Free holes in LaCuTeS [P2$_{1}$/c] was studied in HSE06 + SOC, where its maximum power factor per unit relaxation time (PF/τ) for Seebeck magnitudes ≥ 100 μV/K at room temperature equals 2.6 ×10¹⁰ W/(m K² s) and its maximum power factor per unit relaxation time (PF/τ) for Seebeck magnitudes ≥ 100 μV/K at 600 K equals 14 ×10¹⁰ W/(m K² s).
Within r2SCAN + SOC, BaSn [Cmcm] (remark: The undoped crystal's own electrons and holes change the coefficient by 10 μV/K or more up to 10²⁰ per cm³ at 300 K, up to 10²⁰ at 600 K and up to 10²¹ at 900 K, and the second set's often at heavier doping and lower temperature too. Those values, of which some even have their sign reversed, hang on the overlap, and on giving electrons and holes the same relaxation time. r2SCAN can close a real gap. HSE06 gives these bands no gap) is found to have an intrinsic thermopower at room temperature with a scattering rate proportional to the density of states of 20 uV/K, an intrinsic thermopower at 600 K with a scattering rate proportional to the density of states of 43 uV/K and an intrinsic thermopower at 900 K with a scattering rate proportional to the density of states of 46 uV/K.
AlSiAsSe [P3m1] (300 K) was studied in r2SCAN+rVV10, where its median phonon MFP for thermal transport equals 120 nm, its median group velocity of heat-carrying phonons equals 2.7 km/s and its median phonon lifetime (heat-carrying modes) equals 41 ps.
ZnFeAlO$_{4}$ [Imma] (300 K) was studied in r2SCAN+U, where its lattice thermal conductivity equals 22 W m-1 K-1, its isotopically pure lattice thermal conductivity equals 22 W m-1 K-1, its lattice contribution to the thermal conductivity with 100 nm grains equals 10 W m-1 K-1, its thermal diffusivity of the lattice equals 7.3 mm²/s, its isochoric heat capacity per unit volume equals 2.99 MJ/(m³ K) and its specific-heat-weighted anharmonic phonon linewidth in percent of frequency equals 1.3.